Computed values

With DFT (r2SCAN), we obtain for Se-doped GaSb (F-43m, 5.5×10²⁰ cm⁻³, 3.12% of Sb sites substituted) (without spin-orbit coupling, r2SCAN+rVV10 cell size and shape kept as before doping, periodically spaced neutral dopants) (remark: not checked against measurements) a position of the L conduction-band minimum relative to Ec before doping of 0.194 eV, a Δ(EL − Ec) of the L conduction valley on doping of 0.064 eV, a Δ-valley energy at 0.81 Γ–X relative to the CBM (undoped) of 0.557 eV and a change in E_valley − Ec on doping for the conduction valley at k = 0.81 ΓX of 0.114 eV.
With TASK on r2SCAN geometries, we obtain for GaAs:Hf (F-43m, [Hf] = 1.4×10²¹ cm⁻³, 6.25% of the Ga sublattice) (periodically doped with neutral impurities, r2SCAN cell parameters from before doping, excluding SOC) (remark: not checked against measurements) a position of the L conduction-band minimum relative to Ec before doping of 0.340 eV and a Δ(EL − Ec) of the L conduction valley on doping of -0.099 eV.
Calculations on SiGe (F-43m) with Be on 6.25% of the Si sites (1.5×10²¹ cm⁻³) (ordered alloy, periodic array of neutral dopants, at the undoped r2SCAN lattice, no spin-orbit coupling) with HSE06 on r2SCAN geometries (remark: not checked against measurements) yield a position of the L conduction-band minimum relative to Ec before doping of 0.426 eV and a Δ(EL − Ec) of the L conduction valley on doping of 0.041 eV.
Calculations on ZnTe:Al (F-43m, [Al] = 1.1×10²¹ cm⁻³, 6.25% of the Zn sublattice) (without spin-orbit coupling, r2SCAN+rVV10 cell size and shape kept as before doping, periodically spaced neutral dopants) with TASK on r2SCAN geometries (remark: not checked against measurements) yield a position of the L conduction-band minimum relative to Ec before doping of 0.263 eV and a Δ(EL − Ec) of the L conduction valley on doping of -0.028 eV.
With DFT (r2SCAN), we obtain for Sc-doped GaSb (F-43m, 5.5×10²⁰ cm⁻³, 3.12% of Ga sites substituted) (without spin-orbit coupling, r2SCAN+rVV10 cell size and shape kept as before doping, periodically spaced neutral dopants) (remark: not checked against measurements) a position of the L conduction-band minimum relative to Ec before doping of 0.194 eV, a Δ(EL − Ec) of the L conduction valley on doping of -0.025 eV, a Δ-valley energy at 0.81 Γ–X relative to the CBM (undoped) of 0.557 eV and a change in E_valley − Ec on doping for the conduction valley at k = 0.81 ΓX of -0.113 eV.
Calculations on Si-doped AlSb (F-43m, 5.4×10²⁰ cm⁻³, 3.12% of Al sites substituted) (without spin-orbit coupling, r2SCAN+rVV10 cell size and shape kept as before doping, periodically spaced neutral dopants) with HSE06 on r2SCAN geometries (remark: not checked against measurements) yield a position of the L conduction-band minimum relative to Ec before doping of 0.191 eV and a position of the Γ conduction-band minimum relative to Ec before doping of 0.527 eV.
Calculations on GaSb:Te (F-43m, [Te] = 1.1×10²¹ cm⁻³, 6.25% of the Sb sublattice) (without spin-orbit coupling, r2SCAN+rVV10 cell size and shape kept as before doping, periodically spaced neutral dopants) with DFT (r2SCAN) (remark: not checked against measurements) yield a position of the L conduction-band minimum relative to Ec before doping of 0.195 eV, a Δ(EL − Ec) of the L conduction valley on doping of 0.041 eV, a Δ-valley energy at 0.81 Γ–X relative to the CBM (undoped) of 0.559 eV and a change in E_valley − Ec on doping for the conduction valley at k = 0.81 ΓX of 0.050 eV.
Calculations on GaSb (F-43m) with Te on 3.12% of the Sb sites (5.5×10²⁰ cm⁻³) (periodic array of neutral dopants, at the undoped r2SCAN+rVV10 lattice, no spin-orbit coupling) with LAK on r2SCAN geometries (remark: not checked against measurements) yield a position of the L conduction-band minimum relative to Ec before doping of 0.126 eV, a Δ(EL − Ec) of the L conduction valley on doping of 0.012 eV, a Δ-valley energy at 0.81 Γ–X relative to the CBM (undoped) of 0.455 eV and a change in E_valley − Ec on doping for the conduction valley at k = 0.81 ΓX of 0.028 eV.
With LAK on r2SCAN geometries, we obtain for Y-doped GaSb (F-43m, 5.5×10²⁰ cm⁻³, 3.12% of Ga sites substituted) (dopants neutral and periodically arranged, cell fixed at undoped r2SCAN+rVV10, Wyckoff site symmetry 3m, no SOC) (remark: not checked against measurements; another form is close in energy, and other methods may prefer it) a position of the L conduction-band minimum relative to Ec before doping of 0.126 eV, a Δ(EL − Ec) of the L conduction valley on doping of -0.054 eV, a Δ-valley energy at 0.81 Γ–X relative to the CBM (undoped) of 0.455 eV and a change in E_valley − Ec on doping for the conduction valley at k = 0.81 ΓX of -0.182 eV.